According to transition-state theory on optB88-vdW//r²SCAN+rVV10 (no better than guessing on published processes), the initial uptake of RuO4 after the inhibitor CF3COOH (100 Pa; a full layer wherever it stays) on Ru(0001) (clean) vs. a-SiO2 (4.1 OH nm⁻²) (at 10 Pa precursor) (remark: r2SCAN+rVV10 missed its lab check on sticking probabilities; first steps on ideal surfaces, not a film's selectivity; one patch of a glass that a learned potential made; the limits are for a further step that takes 1 s or no time; the slab has a lower form; this approach missed its lab check on selectivity) has a lower limit of log10 of the uptake-rate ratio Ru(0001)/SiO2 at 150 °C of -26.8 and a maximum log10 ratio of uptake rates, Ru(0001) over SiO2, at 150 °C (upper bound) of -14.8.